| Compound | Symmetry | System | Method | Remark | Result |
|---|---|---|---|---|---|
| single gas-phase pair of neutral Al and Cd atoms | - | lowest state found, head-on (180° c.m. scattering), c.m. energies | scalar-relativistic r2SCAN | not checked against measurements | closest-approach distance at 1 eV 2.089 angstrom; closest-approach distance at 3 eV 1.881 angstrom; closest-approach distance at 10 eV 1.582 angstrom; closest-approach distance at 30 eV 1.290 angstrom; closest-approach distance at 100 eV 1.010 angstrom; closest-approach distance at 300 eV 0.774 angstrom |
| AlMe2Cl adsorbed on α-quartz SiO2(10-10) with 7.6 vicinal silanols per nm² | - | coverage 0.76 per nm², intact | r2SCAN+rVV10 | - | shortest bond length between an Al atom of the adsorbate and an O atom of the surface 1.92 angstrom; shortest O-H···Cl hydrogen bond length, from surface H to acceptor Cl 2.08 angstrom; largest Δd(Al-Cl) on adsorption 0.087 angstrom; largest Δd(Al-C) on adsorption 0.026 angstrom |
| diamond-cubic Ge | Fd-3m | interstitial Ag | DD-RSH-CAM + a hydrogenic model with r2SCAN's band mass | an unsure finite-size correction; a lower state may be missing; spin-orbit coupling matters here, and is left out; too shallow, from the light mass at Γ; less sure for a partly filled d or f shell; this method missed its lab check | (+1/0) CTL above the VBM 0.71 eV; (+1/0) CTL below the CBM 0.00 eV |
| F at the Ru(0001)/TiN(111) coincidence interface with Ti-terminated TiN | - | preferred interstitial site, one solute in every 1.01 nm², 16:13 surface cells coincident, 13.9° twist, TiN lattice strained by 0.3% and 0.3% | DFT-r2SCAN | not checked against measurements; an idealized interface, with no sites tried inside the TiN | energy change on moving the solute from a substitutional site in bulk Ru to the segregation site -3.58 eV |
| reaction 1/2 [RhCl(PF3)2]2(g) + 1/2 chd(g) → Rh(s) + 1/2 C6H6(g) + 2 PF3(g) + HCl(g) | - | chd: 1,3-cyclohexadiene | RPBE//rev-vdW-DF2 | this method missed its lab check, putting depositions too far uphill | ΔE_elec of reaction 0.78 eV; ΔrG at 200 °C, pi = 1 bar for every gas -1.27 eV; ΔrG at 300 °C, pi = 1 bar for every gas -1.64 eV; ΔrG at 400 °C, pi = 1 bar for every gas -2.01 eV |
| zincblende GeSi | - | interstitial Ta | DFT-HSE06 | a lower state may be missing; spin-orbit coupling matters here, and is left out; less sure for a partly filled d or f shell; this method missed its lab check | (+1/0) CTL above the VBM 0.51 eV; (+1/0) CTL below the CBM 0.58 eV; (0/-1) CTL above the VBM 0.97 eV; (0/-1) CTL below the CBM 0.13 eV |
| AlN(0001) with 3/4 ML NH2 and 1/4 ML NH3 on the top-layer Al atoms | - | (dimethylamino)trimethylsilane adsorbed, 1.00 nm² surface unit cell | optB88-vdW//r2SCAN+rVV10 | not checked against measurements; the polar slab has an unscreened field | molecular adsorption energy (negative if bound) -0.76 eV |
| amorphous Al2O3 surface with an OH density of 7.2 nm⁻² | - | reaction Mo(CO)6 → Mo(CO)5* + CO at a full inhibitor layer of benzotriazole (bound by benzotriazole + OH* → C6H4N3* + H2O; 3.6 per nm²), 1.11 nm² supercell, gas pressure 10 Pa | transition-state theory on optB88-vdW//r2SCAN+rVV10 | not checked against measurements; from a constrained structure, not a true saddle; one patch of a glass that a learned potential made; the final products' energy is unknown; the slab has a lower form; with estimated vibrations | base-10 logarithm of the per-site net rate in s⁻¹ at 150 °C, assuming no competing reactions -64.9; base-10 logarithm of the per-site net rate in s⁻¹ at 250 °C, assuming no competing reactions -52.5; base-10 logarithm of the per-site net rate in s⁻¹ at 350 °C, assuming no competing reactions -44.1 |
| TS3 for Si–O cleavage by NH3 in the SiO2 cluster model Si(OSiH3)2F-OSiH3 in aqueous solution | - | 3 further explicit waters, etchant at 1 mol/L, associative path; at this point: 3 H transfers | ωB97M-V/SMD//B3LYP-D4 | - | WBI(Si–O_leaving) 0.55; net atomic charge of the silicon centre from intrinsic atomic orbitals 1.82 e; IAO charge on the leaving O -1.02 e |
| free-standing (110) slab of polar orthorhombic (Pca21) ZrO2 with 8 cation layers | - | polar c axis, 3 O replaced with F (2 F per O) on each face of a 37 Å² surface cell | one-shot HSE06 on r2SCAN+rVV10 orbitals and geometries | this method missed its lab check; it may have no barrier to the lower form; only metastable; the k-mesh can miss a band edge | ionisation energy I from bulk Ev at the face with higher E_vac 10.38 eV; ionization energy from the bulk VBM at the surface with the lower vacuum level 10.26 eV |
| polar o-HfO2 with 3.12% of the cations replaced by Ca and 1.56% of the O sites left vacant as compensation | - | (001) film, +3% epitaxial strain, one Hf31CaO63 SQS supercell | r2SCAN+rVV10 | - | volume per cation 34.74 Å3; average polar distortion amplitude per anion, measured from the fluorite positions 0.235 angstrom; σin-plane, mean (+ tensile, − compressive) 11.4 GPa |
| planar-constrained hexagonal h-Al0.83Sc0.17N with 2.08% of the cations replaced by Lu | - | zero pressure, one Al39Sc8LuN48 SQS | r2SCAN+rVV10 | the same calculation in HSE06 missed its lab check | calculated electronic band gap (counting any defect levels) 2.5 eV |
| the gas-phase dissociation TiOBr2⁻ → TiBr2⁻ + O | - | - | ωB97M-V//ωB97X-D3(BJ) | not checked against measurements; unsure, as CCSD(T) disagrees; a ground state's spin is unsure | 0 K dissociation energy 7.60 eV |
| InGaZnO4 in the amorphous phase | - | Zn atom (neighbours O at 1.93, 2.06, 2.11 and 2.44 Å; H at 1.71 Å; nearest metal Zn at 2.72 Å; 1.71 Å from the defect) at an O vacancy holding two H (charge 0; as two H on metals; the missing O was bonded to 2 In, 1 Ga and 1 Zn; nearest metals Ga at 2.1 Å, In at 2.2 Å, Zn at 2.3 Å, In at 2.5 Å and Zn at 3.2 Å) | LAK ΔSCF on r2SCAN geometries | not checked against measurements; a learned potential made the glass | Zn 2p binding energy relative to the average for zinc in the defect-free film -0.43 eV |
| rutile SnO2 | P42/mnm | H on O's site, charge +1 | DFT-HSE06 | - | radial distance R of the 2 nearest Sn atoms from H 2.11 angstrom; k_stretch(H–Sn) for the 2 nearest Sn atoms -0.6 eV/Å²; d(H–Sn) for the 3rd nearest Sn atom 2.20 angstrom; k_stretch(H–Sn) for the 3rd nearest Sn -1.2 eV/Å²; d(H–O) to the closest O atom 2.53 angstrom; radial force constant of the shortest H–O pair 2.6 eV/Å² |
| gaseous B(NH2)3⁺ | - | doublet, cation of: triaminoborane | ωB97X-D3(BJ) | - | smallest boron–nitrogen internuclear separation (central atom to ligand) 1.390 angstrom; longest B–N distance from the central atom to a ligand 1.450 angstrom; smallest N–B–N bond angle 111 deg; ∠(N–B–N)_max 125 deg |
| bare Ru(0001) | - | Hf atom (bonded to 4 Br, and to 4 Ru of the surface) of intact adsorbed HfBr4, coverage 0.99 per nm² | r2SCAN+rVV10 | - | length of the shortest hafnium–bromine bond 2.61 angstrom; length of the longest hafnium–bromine bond 2.83 angstrom; min. Hf-Ru bond length (to surface) 2.53 angstrom; d_max(Hf–Ru) to the surface 3.16 angstrom; vertical distance above the highest heavy atom of the adsorbate-free surface 2.1 angstrom |
| In on Sn's site beside a vacancy of S in free-standing monolayer 1T-SnS2 | - | - | DFT-HSE06 | - | ground-state charge for electron chemical potential at midgap 1 e; maximum stable charge state 1 e; minimum stable charge state -1 e |
| dissociative ionization of gas-phase ZnHBr by electron impact to give ZnH⁺ + Br + 2e⁻ | - | - | CCSD(T)//ωB97X-D3(BJ) | not checked against measurements | 0 K thermochemical threshold energy 11.95 eV |
| atomic Cl adsorbed on the clean NiO(100) surface | - | at an adsorbate coverage of 0.73 per square nanometre | r2SCAN+rVV10 | no Hubbard U | adsorbate charge state from Bader charge analysis (net charge, electron gain negative) -0.66 e; E_vac(after adsorption) − E_vac(before adsorption) 0.98 eV; adsorbate spin magnetic moment from Hirshfeld partitioning (absolute value) 0.03 μB |
| CH3CCH2 adsorbed on Ni-terminated δ-Ni2Si(100) (axes b < a < c) | - | - | RPBE//rev-vdW-DF2 | the same calculation in rev-vdW-DF2 missed its lab check | formation energy ΔEf with respect to gaseous CH4 and H2 3.35 eV |
| the reaction SiCl3N(CH3)2* → SiCl2N(CH3)2* + Cl* on Si-terminated C54-TiSi2(111) | - | - | harmonic transition-state theory on r2SCAN+rVV10//rev-vdW-DF2 | the same calculation in rev-vdW-DF2 missed its lab check on barriers | log10 of the forward rate constant in s⁻¹ at 200 °C 2.6; log10 of the forward rate constant in s⁻¹ at 300 °C 4.3; log10 of the forward rate constant in s⁻¹ at 400 °C 5.5; log10 of the reverse reaction rate per site in s⁻¹ at unit coverages and 300 °C -1.6; log₁₀ of the surface reaction probability per collision from the gas phase at 300 °C -7.9 |
| non-crystalline In–Ga–Zn oxide with [In]:[Ga]:[Zn] = 1:2:1 | - | O atom (bonded to 1 In and 2 Ga at 1.85 to 2.14 Å), pristine structure from quench run 2 | HSE06 on r2SCAN geometries | such values missed their lab check; a learned potential made the glass | ¹⁷O quadrupolar coupling constant C_Q 5.56 MHz |
| hexagonal gallium mononitride | P63mc | Cd solute atom at an Ga lattice site near the I1 SF on (0001), defect charge of -1 | PBEsol on r2SCAN geometries | not checked against measurements | dopant segregation energy at the site closest to the fault plane, taken from the side of the polar fault with the lower dopant energy, negative values meaning segregation is favored 0.063 eV; dopant segregation energy at the most favorable site near the fault, taken from the side of the polar fault with the lower dopant energy, negative values meaning segregation is favored 0.001 eV |